{"formula": "orthorhombic Au-Zn-Al compound Au3Zn2Al", "sg": "Cmmm", "xc": "LDA", "density of states within about 0.2 eV of the Fermi energy [states/eV per atom]": 0.228}